First-principles data

Formula; Space group; System; Theory; Result
wurtzite GaN; #186; interstitial hydrogen atom paired with a calcium substitutional on gallium, defect charge 0, Cs point symmetry; PBEsol at r2SCAN's lattice; "bond length r(H–N) in the defect centre 1.035 Å; H···N distance from the defect H atom to the nearest acceptor it points toward 2.157 Å"
beta-Si3N4; #176; interstitial hydrogen atom paired with a silicon-site vacancy, defect charge -3, Cs point symmetry; r²SCAN; "bond length r(H–N) in the defect centre 1.028 Å; H···N distance from the defect H atom to the nearest acceptor it points toward 2.195 Å; total spin moment m_spin 0 Bohr magnetons"